DFT results

Q: What does r2SCAN meta-GGA give for Se substituting for Cu at the Σ5 (310)[001] symmetric tilt grain boundary in fcc Cu (one Se atom per 0.20 nm² of boundary, pulled along its normal at 0 K with the lateral lattice held, 40-site bicrystal 3.6 Å across at its narrowest with boundaries 12 Å apart, strain counted from the clean bicrystal's length)?
A: The distance between the Cu-Cu neighbours that the load stretches most (at the highest stress) is 3.55 Å, the radius of the largest void, to the nearest nucleus (at the highest stress) is 2.2 Å and the largest lateral slip between neighbouring atoms (at the highest stress) is 0.2 Å.